Simulation summary

formula, symmetry, method, remark, result
ZnKAs, No. 187, r²SCAN+rVV10 and r²SCAN, signs depend on the cell's orientation, piezoelectric matrix element e22 (stress-charge form) -0.12 C/m²
BeCdS2, No. 122, DFT (r2SCAN), signs depend on the cell's orientation, piezoelectric matrix element e14 (stress-charge form) 0.17 C/m²; piezoelectric matrix element e36 (stress-charge form) 0.18 C/m²
SrBaNF, No. 160, DFT (r2SCAN), signs depend on the cell's orientation, piezoelectric matrix element e15 (stress-charge form) 0.01 C/m²; piezoelectric matrix element e22 (stress-charge form) 0.26 C/m²; piezoelectric matrix element e31 (stress-charge form) -0.26 C/m²; piezoelectric matrix element e33 (stress-charge form) -0.70 C/m²
Bi4Ba8O17, No. 1, DFT (r2SCAN), signs depend on the cell's orientation, piezoelectric matrix element e21 (stress-charge form) -0.10 C/m²; piezoelectric matrix element e22 (stress-charge form) 0.02 C/m²; piezoelectric matrix element e23 (stress-charge form) -0.02 C/m²; piezoelectric matrix element e24 (stress-charge form) 0.01 C/m²; piezoelectric matrix element e25 (stress-charge form) -0.06 C/m²; piezoelectric matrix element e26 (stress-charge form) 0.20 C/m²
SnFeZnF6, No. 5, r²SCAN+U and HSE06, signs depend on the cell's orientation, piezoelectric matrix element e14 (stress-charge form) -0.15 C/m²; piezoelectric matrix element e16 (stress-charge form) 0.23 C/m²; piezoelectric matrix element e21 (stress-charge form) 0.73 C/m²; piezoelectric matrix element e22 (stress-charge form) 1.38 C/m²; piezoelectric matrix element e23 (stress-charge form) 0.60 C/m²; piezoelectric matrix element e25 (stress-charge form) 0.19 C/m²
InScBi2O6, No. 146, DFT (r2SCAN), signs depend on the cell's orientation, piezoelectric matrix element e11 (stress-charge form) -0.11 C/m²; piezoelectric matrix element e14 (stress-charge form) -0.33 C/m²; piezoelectric matrix element e15 (stress-charge form) 2.52 C/m²; piezoelectric matrix element e22 (stress-charge form) 1.86 C/m²; piezoelectric matrix element e31 (stress-charge form) 3.06 C/m²; piezoelectric matrix element e33 (stress-charge form) 2.48 C/m²
C3H5N5O3Zn, Cc, r²SCAN+rVV10 and r²SCAN, signs depend on the cell's orientation, piezoelectric matrix element e31 (stress-charge form) 0.23 C/m²; piezoelectric matrix element e32 (stress-charge form) -0.06 C/m²; piezoelectric matrix element e33 (stress-charge form) -0.13 C/m²; piezoelectric matrix element e35 (stress-charge form) 0.24 C/m²
Al2MgCa4Si3O14, No. 1, DFT (r2SCAN), signs depend on the cell's orientation, piezoelectric matrix element e31 (stress-charge form) 0.14 C/m²; piezoelectric matrix element e32 (stress-charge form) 0.16 C/m²; piezoelectric matrix element e33 (stress-charge form) 0.24 C/m²; piezoelectric matrix element e34 (stress-charge form) -0.04 C/m²; piezoelectric matrix element e35 (stress-charge form) -0.15 C/m²; piezoelectric matrix element e36 (stress-charge form) 0.18 C/m²
Zn2BO4H, No. 4, DFT (r2SCAN), signs depend on the cell's orientation, piezoelectric matrix element e34 (stress-charge form) 0.12 C/m²; piezoelectric matrix element e36 (stress-charge form) 0.12 C/m²
MnP2S6, No. 5, r²SCAN+rVV10 and HSE06, signs depend on the cell's orientation, piezoelectric matrix element e14 (stress-charge form) -0.01 C/m²; piezoelectric matrix element e16 (stress-charge form) -0.13 C/m²; piezoelectric matrix element e21 (stress-charge form) -0.13 C/m²; piezoelectric matrix element e22 (stress-charge form) 0.14 C/m²; piezoelectric matrix element e23 (stress-charge form) -0.02 C/m²; piezoelectric matrix element e25 (stress-charge form) -0.02 C/m²
TaCu3Te3Se, No. 160, r²SCAN+rVV10 and r²SCAN, signs depend on the cell's orientation, piezoelectric matrix element e15 (stress-charge form) 0.08 C/m²; piezoelectric matrix element e22 (stress-charge form) 0.06 C/m²; piezoelectric matrix element e31 (stress-charge form) 0.02 C/m²; piezoelectric matrix element e33 (stress-charge form) -0.18 C/m²
V5CoO12, No. 1, r²SCAN+U and HSE06, signs depend on the cell's orientation, piezoelectric matrix element e31 (stress-charge form) -0.02 C/m²; piezoelectric matrix element e32 (stress-charge form) 0.05 C/m²; piezoelectric matrix element e33 (stress-charge form) -0.33 C/m²; piezoelectric matrix element e34 (stress-charge form) 0.03 C/m²; piezoelectric matrix element e35 (stress-charge form) -0.07 C/m²; piezoelectric matrix element e36 (stress-charge form) 0.03 C/m²
SnMgP2, No. 122, DFT (r2SCAN), signs depend on the cell's orientation, piezoelectric matrix element e14 (stress-charge form) 0.11 C/m²; piezoelectric matrix element e36 (stress-charge form) 0.12 C/m²
InCrSbO6, P42nm, r²SCAN+U and HSE06, signs depend on the cell's orientation, piezoelectric matrix element e15 (stress-charge form) 0.61 C/m²; piezoelectric matrix element e31 (stress-charge form) 0.10 C/m²; piezoelectric matrix element e33 (stress-charge form) -0.20 C/m²
AlPO4, P21, DFT (r2SCAN), signs depend on the cell's orientation, piezoelectric matrix element e34 (stress-charge form) 0.10 C/m²; piezoelectric matrix element e36 (stress-charge form) 0.10 C/m²
RuRhSr2O8, No. 1, r²SCAN and HSE06, signs depend on the cell's orientation, piezoelectric matrix element e31 (stress-charge form) -0.08 C/m²; piezoelectric matrix element e32 (stress-charge form) 0.06 C/m²; piezoelectric matrix element e33 (stress-charge form) -0.10 C/m²; piezoelectric matrix element e34 (stress-charge form) 0.00 C/m²; piezoelectric matrix element e35 (stress-charge form) -0.01 C/m²; piezoelectric matrix element e36 (stress-charge form) -0.09 C/m²
Ge2P2S6, No. 7, r²SCAN+rVV10 and r²SCAN, signs depend on the cell's orientation, piezoelectric matrix element e31 (stress-charge form) 0.29 C/m²; piezoelectric matrix element e32 (stress-charge form) -0.16 C/m²; piezoelectric matrix element e33 (stress-charge form) -0.26 C/m²; piezoelectric matrix element e35 (stress-charge form) 0.08 C/m²
LiZnPO4·H2O, No. 33, DFT (r2SCAN), signs depend on the cell's orientation, piezoelectric matrix element e15 (stress-charge form) -0.08 C/m²; piezoelectric matrix element e24 (stress-charge form) -0.11 C/m²; piezoelectric matrix element e31 (stress-charge form) -0.09 C/m²; piezoelectric matrix element e32 (stress-charge form) 0.04 C/m²; piezoelectric matrix element e33 (stress-charge form) 0.40 C/m²
Mg2MnSbO6, P1, r²SCAN+U and HSE06, signs depend on the cell's orientation, piezoelectric matrix element e11 (stress-charge form) 0.03 C/m²; piezoelectric matrix element e12 (stress-charge form) 0.20 C/m²; piezoelectric matrix element e13 (stress-charge form) 0.03 C/m²; piezoelectric matrix element e14 (stress-charge form) 0.08 C/m²; piezoelectric matrix element e15 (stress-charge form) 0.20 C/m²; piezoelectric matrix element e16 (stress-charge form) -0.01 C/m²
chalcopyrite AlAgS2, No. 122, DFT (r2SCAN), signs depend on the cell's orientation, piezoelectric matrix element e14 (stress-charge form) 0.33 C/m²; piezoelectric matrix element e36 (stress-charge form) 0.16 C/m²
InGa2N3, Cmc21, DFT (r2SCAN), signs depend on the cell's orientation, piezoelectric matrix element e15 (stress-charge form) 0.37 C/m²; piezoelectric matrix element e24 (stress-charge form) 0.32 C/m²; piezoelectric matrix element e31 (stress-charge form) 0.52 C/m²; piezoelectric matrix element e32 (stress-charge form) 0.50 C/m²; piezoelectric matrix element e33 (stress-charge form) -1.07 C/m²
CaZr(SO4)3, R3c, DFT (r2SCAN), signs depend on the cell's orientation, piezoelectric matrix element e15 (stress-charge form) 0.02 C/m²; piezoelectric matrix element e22 (stress-charge form) 0.06 C/m²; piezoelectric matrix element e31 (stress-charge form) 0.07 C/m²; piezoelectric matrix element e33 (stress-charge form) 0.11 C/m²
W3MoSe2S6, P3m1, r²SCAN+rVV10 and r²SCAN, signs depend on the cell's orientation, piezoelectric matrix element e15 (stress-charge form) 0.00 C/m²; piezoelectric matrix element e22 (stress-charge form) 0.04 C/m²; piezoelectric matrix element e31 (stress-charge form) 0.00 C/m²; piezoelectric matrix element e33 (stress-charge form) 0.00 C/m²
InZn3AgS5, No. 1, DFT (r2SCAN), signs depend on the cell's orientation, piezoelectric matrix element e11 (stress-charge form) 0.27 C/m²; piezoelectric matrix element e12 (stress-charge form) -0.19 C/m²; piezoelectric matrix element e13 (stress-charge form) -0.18 C/m²; piezoelectric matrix element e14 (stress-charge form) 0.00 C/m²; piezoelectric matrix element e15 (stress-charge form) 0.02 C/m²; piezoelectric matrix element e16 (stress-charge form) 0.00 C/m²